First-principles data

compound & space group & case & functional & remark & calculated VBM–CBM gap [eV] \\
\hline
Ge₃As₂Se₃ & No. 4 & - & r2SCAN+rVV10 & - & 0.76 \\
Ba₂Zn₄Mn₂As₂Te₅ & No. 164 & - & HSE06 hybrid DFT & - & 0.00 \\
Ta₂ON₂ & No. 36 & - & r2SCAN meta-GGA & - & 0.26 \\
YCuGe & No. 194 & - & r2SCAN+rVV10 & - & 0.00 \\
Pb₂NiSi₂O₇Br & No. 100 & - & HSE06 hybrid DFT & - & 1.74 \\
Zn₃Be₂O₅ & No. 14 & - & r2SCAN meta-GGA & - & 2.98 \\
Ti₂Au₅As₂ & No. 139 & - & r2SCAN+rVV10 & - & 0.00 \\
L-SbOF & No. 62 & - & HSE06 hybrid DFT & - & 4.33 \\
MgS & No. 140 & - & DD-RSH-CAM & - & 5.02 \\
Mn₂Co₃Ir & No. 156 & - & r2SCAN meta-GGA & - & 0.00 \\
NiSi2S5 & Cmcm & - & r2SCAN+rVV10 & - & 1.23 \\
CuSiS & No. 164 & no spin & r2SCAN meta-GGA & - & 0.00 \\
Fe3Co4Al & P4/mmm & - & r2SCAN meta-GGA & - & 0.00 \\
NiSi2O5 & P1 & - & r2SCAN+U & - & 3.58 \\
LaV3O6 & P63 & - & r2SCAN+U & - & 1.16 \\
ZnNi2ZrO5 & Pc & - & r2SCAN+U & - & 3.19 \\
CoNiPd₄Si₃ & No. 38 & - & r2SCAN meta-GGA & - & 0.00 \\
ErZrSbO5 & Pcca & - & r2SCAN+rVV10 & 4f levels left out & 1.35 \\
Ca5P8 & C2/m & - & HSE06 hybrid DFT & - & 1.88 \\
HfMnZn₂ & No. 11 & no spin & r2SCAN meta-GGA & - & 0.00 \\
Zn₂AuInO₄ & No. 166 & - & HSE06 hybrid DFT & - & 1.19 \\
TmAl₃C₃ & No. 194 & - & HSE06 hybrid DFT & 4f levels left out & 0.69 \\
Mg₄(CN₂)N₂ & No. 62 & - & HSE06 hybrid DFT & - & 3.23 \\
LiCuO₂ & No. 166 & - & r2SCAN+U & - & 1.26 \\